DFT results

1. tetragonal NbRuNiSi2 (I-4m2), using the ZrRuNiSi2 cell parameters: PBE mean nearest-neighbor separation 2.456 Å, Nb-site bond length averaged over the 16 nearest neighbours 3.050 Å
2. tetragonal Pb2AlTaO6 (P4/mmm): PBEsol formation energy per atom -2.31 eV/atom
3. rhombohedral ordered MgS0.2Te0.8 (R3m): LDA calculated band gap 1.61 eV
4. trigonal In2O3 (indium(III) oxide) (P-3m1): PBE conduction-band effective mass 0.11 m₀; vs measured: In2O3 (Ia-3): electron mass = 0.3 m_e (density-of-states)
5. cubic MoCoSi (F-43m): SevenNet-0 (machine-learned potential) lowest q = 0 optical phonon frequency ν_opt (minus sign if imaginary) 140.3 cm⁻¹
6. cubic FeGa4 (Im-3m): PET-OMat-S (machine-learned potential) bulk elastic modulus 88 GPa
7. hexagonal HfSiC2 (P6_3mc): PBE crystal density 7.144 g/cm^3, mean nearest-neighbor separation 1.962 Å, lattice parameter a 3.378 Å, Hf-site bond length averaged over the 4 nearest neighbours 2.136 Å
8. orthorhombic HfTaTiO6 (Imm2): SCAN net magnetic moment μ 0.11 Bohr magnetons per atom